First-principles data

Compound, Space group, Method, Result
Heusler PrAg2In, -, r2SCAN meta-GGA, number of 5d electrons per praseodymium atom in filled states 2.5; centre of gravity of the occupied Pr 5d states with respect to the Fermi energy -2.12 eV; number of 4d electrons per silver atom in filled states 9.8; centre of gravity of the occupied Ag 4d states with respect to the Fermi energy -4.94 eV; number of 5s electrons per indium atom in filled states 1.3; centre of gravity of the occupied In 5s states with respect to the Fermi energy -5.63 eV
ErNiGe3, Cmmm, r2SCAN meta-GGA, number of 5d electrons per erbium atom in filled states 2.3; centre of gravity of the occupied Er 5d states with respect to the Fermi energy -3.06 eV; number of 3d electrons per nickel atom in filled states 8.9; centre of gravity of the occupied Ni 3d states with respect to the Fermi energy -2.68 eV; number of 4s electrons per germanium atom in filled states 1.4; centre of gravity of the occupied Ge 4s states with respect to the Fermi energy -9.28 eV
CoAl3, P6_3/mmc, r2SCAN meta-GGA, number of 3d electrons per cobalt atom in filled states 8.1; centre of gravity of the occupied Co 3d states with respect to the Fermi energy -2.38 eV; number of 3p electrons per aluminum atom in filled states 2.2; centre of gravity of the occupied Al 3p states with respect to the Fermi energy -4.63 eV
Nb2VO6, P4_2/mnm, r²SCAN+U, number of 4d electrons per niobium atom in filled states 2.5; normalized first moment of the occupied Nb 4d projected density of states about the VBM -6.31 eV; number of 3d electrons per vanadium atom in filled states 3.3; normalized first moment of the occupied V 3d projected density of states about the VBM -1.42 eV; number of 2p electrons per oxygen atom in filled states 4.9; normalized first moment of the occupied O 2p projected density of states about the VBM -5.09 eV
Sr2PtGeN, P2_1/m, r2SCAN meta-GGA, number of 2p electrons per nitrogen atom in filled states 4.5; centre of gravity of the occupied N 2p states with respect to the Fermi energy -3.06 eV
Cs3La2BiTe6, C2/m, r²SCAN+rVV10, number of 5p electrons per cesium atom in filled states 6.0; normalized first moment of the occupied Cs 5p projected density of states about the VBM -8.20 eV; number of 5d electrons per lanthanum atom in filled states 1.8; number of 4f electrons per lanthanum atom in filled states 0.2; normalized first moment of the occupied La 4f projected density of states about the VBM -0.47 eV; number of 6s electrons per bismuth atom in filled states 2.0
La4Sn2N, I4/mmm, r2SCAN meta-GGA, number of 5d electrons per lanthanum atom in filled states 1.8; centre of gravity of the occupied La 5d states with respect to the Fermi energy -2.12 eV; number of 4f electrons per lanthanum atom in filled states 0.2; centre of gravity of the occupied La 4f states with respect to the Fermi energy -1.81 eV; number of 5s electrons per tin atom in filled states 1.4; centre of gravity of the occupied Sn 5s states with respect to the Fermi energy -7.05 eV
RbLi2(IO3)3, P2_1/c, r2SCAN meta-GGA, number of 4p electrons per rubidium atom in filled states 6.0; normalized first moment of the occupied Rb 4p projected density of states about the VBM -8.09 eV; number of 5p electrons per iodine atom in filled states 2.3; normalized first moment of the occupied I 5p projected density of states about the VBM -4.69 eV; number of 2p electrons per oxygen atom in filled states 5.0; normalized first moment of the occupied O 2p projected density of states about the VBM -1.91 eV
Ti2RuS4, C2/m, r2SCAN meta-GGA, number of 3d electrons per titanium atom in filled states 2.8; centre of gravity of the occupied Ti 3d states with respect to the Fermi energy -3.12 eV; number of 4d electrons per ruthenium atom in filled states 7.1; centre of gravity of the occupied Ru 4d states with respect to the Fermi energy -2.74 eV; number of 3p electrons per sulfur atom in filled states 4.5; centre of gravity of the occupied S 3p states with respect to the Fermi energy -4.69 eV
Li3Mo(PO4)2, C2/m, r²SCAN+U, number of 4d electrons per molybdenum atom in filled states 4.0; normalized first moment of the occupied Mo 4d projected density of states about the VBM -2.53 eV; number of 3p electrons per phosphorus atom in filled states 1.1; normalized first moment of the occupied P 3p projected density of states about the VBM -6.10 eV; number of 2p electrons per oxygen atom in filled states 5.1; normalized first moment of the occupied O 2p projected density of states about the VBM -3.83 eV
MgZr3Co2, P4/mmm, r2SCAN meta-GGA, number of 4d electrons per zirconium atom in filled states 3.3; centre of gravity of the occupied Zr 4d states with respect to the Fermi energy -1.97 eV; number of 3d electrons per cobalt atom in filled states 7.7; centre of gravity of the occupied Co 3d states with respect to the Fermi energy -2.49 eV
Sc6Sn2CO, Fm-3m, r2SCAN meta-GGA, number of 3d electrons per scandium atom in filled states 1.9; centre of gravity of the occupied Sc 3d states with respect to the Fermi energy -2.42 eV; number of 5s electrons per tin atom in filled states 1.4; centre of gravity of the occupied Sn 5s states with respect to the Fermi energy -8.43 eV; number of 5p electrons per tin atom in filled states 3.4; centre of gravity of the occupied Sn 5p states with respect to the Fermi energy -3.05 eV